Computed values

According to r²SCAN, amorphous Mo-Ta-Ni (29 at.% Ta and 12 at.% Ni, balance Mo) (remark: a learned potential made the glass; some cells are partly ordered) has a volumetric mass density of 12.0 g/cc.
At the r²SCAN level, amorphous Zr-N-Pd (34 at.% N and 8 at.% Pd, balance Zr) (remark: a learned potential made the glass; some cells are partly ordered) shows a ρKG(300 K) of 271 micro-ohm cm.
According to r²SCAN+rVV10, amorphous titanium tantalum aluminum oxide (Ti0.53Ta0.3Al0.17O2.065) (remark: a learned potential made the glass; this method failed its lab check; its conductivities tend to be low) has a κAF(300 K) of 0.899 W m-1 K-1 and a thermal diffusivity at 300 K of 0.368 mm²/s.
At the r²SCAN+rVV10 level, amorphous Si-Mg-O (cation ratio Si:Mg = 86:14) (remark: a learned potential made the glass; this method failed its lab check; its conductivities tend to be low) shows a thermal conductivity at 600 K from Allen-Feldman theory of 1.12 W m-1 K-1.